PBEsol run on NbMo2In9 [Fmmm] finished: mixing energy relative to MoIn3 and NbIn3 in the I4/mmm structure = 3.252 meV/atom, νH = 0.305, polycrystalline P-wave velocity = 4.325 km s⁻¹, S-wave velocity of the polycrystalline material = 2.290 km s⁻¹, Debye temperature derived from elastic moduli = 281.4 K